Calculations on an O atom (bonded to 1 In and 3 Zn; 3.43 Å from the defect) at interstitial H (charge -1; as H on metal; nearest metals In at 2.0 Å, In at 2.1 Å, In at 2.8 Å, In at 3.0 Å and Zn at 3.0 Å) in amorphous indium-zinc oxide (2:1 In:Zn) with r2SCAN (remark: not checked against measurements; a learned potential made the glass; usually not the lowest form at this charge; includes a lasting rearrangement of the glass; without the cell's charged background, about 0.2 eV higher per unit of positive charge; with the core hole its sign may differ) yield an initial-state ΔBE(O 1s) vs. the O mean in the defect-free film of 0.01 eV and an initial-state ΔBE(O 1s) vs. the same atom without the defect of 0.11 eV.

Calculations on an O atom (bonded to 3 Ga; to 1 In and 2 Ga without the defect; 3.70 Å from the defect) at an O vacancy with one H 3.4 Å away (charge -1; as H on metal; the missing O was bonded to 3 In and 1 Ga; the metals nearest to the vacant site are Ga at 1.5 Å, Zn at 1.9 Å, Ga at 2.2 Å, Zn at 3.2 Å and Ga at 3.3 Å) in amorphous InGaZnO$_{4}$ (a-InGaZnO$_{4}$) with r2SCAN (remark: not checked against measurements; a learned potential made the glass; metals trap two of the electrons, and in HSE06 such forms are almost never as stable as charge +1; without the cell's charged background, about 0.2 eV higher per unit of positive charge; with the core hole its sign may differ) yield an initial-state ΔBE(O 1s) vs. the O mean in the defect-free film of -0.15 eV and an initial-state ΔBE(O 1s) vs. the same atom without the defect of -0.40 eV.